Q: What does rev-vdW-DF2 give for the transition state for diffusion of N into the Ni/Si-terminated NiSi(010) surface (axes b < a < c, the most weakly bound atom of an adsorbed layer of 10.4 N atoms/nm² (6 per cell), with the others left on the surface, between its most stable site on the surface and that up to 2.15 Å deep) (remark: the saddle leads to a state with a displaced host atom)?
A: The frequency ν of the softer of the two N vibrations perpendicular to the diffusion path, host held fixed is 615 cm^-1 and the N vib. freq. (fixed host, higher of 2 modes ⊥ to path) is 812 cm^-1.

Task: estimate the rev-vdW-DF2 result for N/Al<sub>3</sub>Ti(110) (Al-terminated surface) (the most weakly bound atom of an adsorbed layer of 10.0 N atoms/nm² (7 per cell), with the others left on the surface, most stable site) (remark: the layer reconstructs the surface, and other reconstructions may be lower; metastable, as a structure with a displaced host atom lies over 1 eV lower).
Answer: N vib. freq. (fixed host, min. of 3 modes) 374 cm^-1, intermediate frequency among the three frozen-host vibrational modes of the nitrogen atom 556 cm^-1 and highest of the three vibrational frequencies of N (host atoms fixed) 789 cm^-1